First-principles data

Task: estimate the DFT (LDA) result for a neutral Zn-on-Te antisite in Zn4S2SeTe [Pm] (32-atom cell, from the pure elements) (remark: doubtful: it includes the strain energy of another functional's geometry).
Answer: energy of formation 4.06 eV

Task: estimate the SevenNet-0+D3(BJ) (machine-learned potential) result for BaSr3Zr4O12 [Im-3m].
Answer: formation energy -3.31 eV atom⁻¹

Q: What does HSE03 give for a titanium substitutional on antimony (6-fold site) in a sheet of Bi2Sb2S3Te3 (1 out of 4) (remark: doubtful)?
A: The calculated largest E_g near the Fermi energy is 1.034 eV and the total spin moment m_s of the cell is 1 μB.

Q: What does PET-MAD-S 1.6 (machine-learned potential) give for the (001) facet of tantalum vanadium carbide Ta3V2C5 [Immm] (7.7 Å slab)?
A: The surface energy is 3.72 J/m².

Q: What does DFT (r2SCAN) give for Ge4ZrNbTi2O16 [I222] (remark: doubtful: it includes the strain energy of another functional's geometry)?
A: The formation energy is -2.45 eV atom⁻¹.

Q: What does DFT (PBE) give for the (10-10) surface of Sc2InGaO6 [P-3m1] (5.8 Å film)?
A: The ionization potential is 5.77 eV.

Task: estimate the SevenNet-0 (machine-learned potential) result for Al4PAs2Sb [Cm].
Answer: formation energy -0.43 eV atom⁻¹

Q: What does DFT (PBE) give for the (010) facet of güggenite (MgCu2O3) (19.0 Å slab)?
A: The E_vac − E_F is 5.47 eV.

Q: What does DFT (PBE) give for a TiPtSiGe(010) slab [Pmc2_1] (19.6 Å slab)?
A: The surface energy is 1.36 J/m².

In experiments on GaAs (phase not stated), the band gap is 1.42 eV (298 K, direct, high purity).
Task: estimate the WC result for 2H-GaAs.
Answer: calculated largest E_g near the Fermi energy 0.377 eV and calculated highest occupied to lowest unoccupied eigenvalue gap 0.377 eV

Task: estimate the hybrid DFT (HSE06) result for a sheet of WMo2S3Se3 (remark: doubtful).
Answer: E_vac − E_CBM 3.81 eV

Task: estimate the PET-OMat-S (machine-learned potential) result for InGa2Al2Sb5 [R3m].
Answer: elastic stiffness coefficient c44 22.26 GPa, isotropic Poisson ratio (VRH) 0.255 and Vickers hardness predicted by an empirical model 3.759 GPa